{"compound": "amorphous SiO₂ surface bearing 4.1 OH groups per nm²", "system": "reaction O-[C4H12NSi]* + MoCp2H2 → O-MoH(C5H5)2* + [C4H12NSi]H (MoCp2H2 = bis(cyclopentadienyl)dihydridomolybdenum) at a full inhibitor layer of bis(dimethylamino)dimethylsilane (bound by SiMe2(NMe2)2 + H* → SiC4H12N* + C2H7N; 2.1 per nm²), 1.45 nm² cell, gas at 10 Pa", "method": "transition-state theory on rev-vdW-DF2//r²SCAN+rVV10", "remark": "not checked against measurements; from a constrained structure, not a true saddle; one patch of a glass that a learned potential made; the slab has a lower form; with estimated vibrations", "log10 of the forward rate constant from the adsorbed state (s⁻¹) at 250 °C": -24.7}